Calculated properties

Within GGA-PBEsol, WIrNi$_4$ (space group F-43m, No. 216) is found to have a DOS near E$_F$ (about ±0.2 eV) of 1.055 states/eV per atom.